Calculated properties

We ran r2SCAN on PtRhIn2 (P4/mmm) and found that its calculated density is 12.86 g/cc, its mean nearest-neighbor separation is 2.833 Å, its lattice parameter a is 4.294 Å, its lattice parameter c is 3.696 Å and its mean distance between the platinum site and the 8 closest atoms is 2.833 Å.